Compound & Space group & Case & Theory & Result \\
\hline
SnHfSr₂O₆ & I4/m, no. 87 & +3% equibiaxial strain in (001), other strain components zero & DFT-PBEsol & ⟨d_NN⟩ 2.196 Å; distance from hafnium to the closest atom in its first coordination shell 2.055 Å; distance from Hf to its farthest first-shell neighbor 2.101 Å \\
Al₃Ga₅N₈ & P3m1, no. 156 & - & HSE06@PBE & computed lowest direct band-gap energy E_dir 3.741 eV \\
Hf₂GeSiO₈ & Pm, no. 6 & - & DFT-PBEsol & electron effective mass m* 0.47 m0 \\
TiHfN & Pmn2₁, no. 31 & +3.6% uniaxial strain parallel to [010] & DFT-PBE & E_strain 8.261 meV per atom; uniaxial normal stress (compression negative) 5.782 GPa \\
TaNb & Cmmm, no. 65 & - & DFT-PBE & density of states within about 0.2 eV of the Fermi energy 1.442 states/eV per atom; ⟨v_F⟩ 5.180 10⁵ m/s \\
AlInYN₃ & P3m1, no. 156 & -3% equibiaxial strain in (0001), other strain components zero & B3LYP & computed lowest direct band-gap energy E_dir 3.289 eV \\
NiSb & Fm3̄m, no. 225 & - & DFT-r2SCAN & density of states within about 0.2 eV of the Fermi energy 0.603 states/eV per atom; ⟨v_F⟩ 9.332 10⁵ m/s \\
AlIn₃As₂P₂ & Amm2, no. 38 & - & DFT-PBE & mean atomic volume 26.4 A^3/atom \\